DFT results

RPBE//rev-vdW-DF2 gives SiH4 on EtCp-precovered (1.9 nm⁻²) Co/Si-terminated CoSi(100) (surface cell area 1.56 nm²) (remark: the same calculation in rev-vdW-DF2 missed its lab check on clean surfaces; it may split as it lands) an adsorption energy (negative if bound) of -0.53 eV.
RPBE predicts that Si at the Σ3 (112)[1-10] twin (coherent, symmetric tilt) in bcc W (1.36 solute atoms/nm²) (remark: the same calculation in r2SCAN missed its lab check) has a segregation energy from its most stable site in bulk W (negative if bound) (most stable site) of -0.36 eV.